YScS₃ (yttrium scandium sulfide) (space group No. 62), (100) facet, 2 S termination above Y; r2SCAN; specific surface energy: 0.84 J m⁻²